Calculations on a neutral vacant tellurium site (site 2 of 2) in As1 Sb2 Te3 Y6 [P-1] (36-atom supercell, referenced to the pure elements) with SevenNet-0 (machine-learned potential) yield a formation energy of 3.70 eV. Calculations on a neutral vacant nickel site (site 4 of 4) in Ni7 P4 Sc3 [C2/m] (28-atom supercell, referenced to the pure elements) with rMS-RPBEl (remark: doubtful: it includes the strain energy of another functional's geometry) yield a formation energy of 1.34 eV. Calculations on a neutral Li interstitial in Pb4Cd3SnSe8 [Pm] (32-atom cell, from the pure elements) with TM (remark: doubtful: it includes the strain energy of another functional's geometry) yield a formation energy of -0.47 eV. Calculations on Ga1 In1 K2 S4 [Pc] with MACE-MPA-0 (machine-learned potential) yield a formation energy of -0.97 eV per atom. Calculations on Hf substituting for Mo (site 3 of 5) in TaWMo14 [P4/mmm] (1 in 28) with SevenNet-0 (machine-learned potential) yield a substitution energy of -0.29 eV. With hybrid DFT (HSE06), we obtain for B2 Cr5 P1 [Fmmm] a density of states within about 0.4 eV of the Fermi level of 0.586 states/eV per atom. With r2SCAN+rVV10, we obtain for Zn substituting for Ge in Mn2PtGe [P4/mmm] (1 in 8) (remark: doubtful) a net spin moment of the cell of 62.25 μB. With r2SCAN+rVV10, we obtain for a neutral vacant cobalt site in Co1 In6 [P4/mmm] (supercell size: 28 atoms) a density of states within about 0.4 eV of the Fermi level of 0.536 states/eV per atom.